{"formula": "OH-terminated α-cristobalite SiO2(101) with 4.9 OH nm⁻² as single silanols", "case": "reaction O-InMe2* + H → O-InMe(CH2)* + H2 (hydrogen abstraction by a radical; following O-H* + InMe3 → O-InMe2* + CH4; the grafted In is bonded to one O and one OH of the surface), simulation cell of area 1.63 nm²", "xc": "RPBE//r2SCAN+rVV10", "remark": "not checked against measurements; no other adsorption site was searched", "adsorption energy before reaction (negative if bound) [eV]": 0.04}
{"formula": "Si(100)-(2×1) slab fully F-capped at the dimers, one F per dimer atom", "case": "etch step (*Si)2(*SiF)Si• + COF2(g) → (*Si)2(*SiF)SiF + COF(g) (the dangling bond taking F from COF2), cell area 1.18 nm²", "xc": "RPBE//r2SCAN+rVV10", "remark": "not checked against measurements", "adsorption energy before reaction (negative if bound) [eV]": 0.15, "reaction energy (from the separated reactants to the separated products) [eV]": -0.36, "reaction energy (from the separated reactants to the adsorbed products, before desorption) [eV]": -0.16, "desorption energy of the gaseous product [eV]": -0.21}